* InGaZnO4 in P2/m, monoclinic, vacancy–vacancy complex (V_O–V_Zn), ordered cation arrangement, at the O site with 2 Ga and 2 Zn nearest neighbours, mean distance 1.99 Å, net magnetization 0 μB in charge state +2 and 1 μB in charge state +1, metastable structure in charge state +1: HISS (remark: one charge is never the lowest (negative U); such values missed their lab check) vertical photoionization energy (electron release from charge +1) 1.98 eV, vertical emission energy if radiative (hole capture at charge +1) 2.06 eV
* β-Si3N4, H–O complex (H_i–O_i), spin state with total moment 1 μB for defect charge -2 and 0 μB for defect charge -3, metastable form of the defect at charge -3: DD-r²SCAN (remark: one charge is never the lowest (negative U); the pair isn't bound at some charges; such values missed their lab check) vertical photoionization energy (electron release from charge -3) 2.66 eV, vertical emission energy if radiative (hole capture at charge -3) 4.29 eV
* monoclinic HfO2 in P21/c, monoclinic, Al–H complex (Al_Hf–H_i), N↑ − N↓ equivalent to 1 μB at q = +1 and 0 μB at q = 0: r²SCAN (remark: the same atoms are lower as another defect; one charge would lose its carrier to a band; the host also self-traps holes; such energies were too low in their lab check) vertical photoionization energy (hole release from charge +1) 0.87 eV
* beta-Ga2O3, Cr replacing Ga, Ga site surrounded by 4 O atoms averaging 1.84 Å away, m_tot(q = +3) = 0 μB, m_tot(q = +2) = 1 μB: HISS (remark: the host also self-traps holes; such values missed their lab check) vertical photoionization energy (hole release from charge +3) 1.79 eV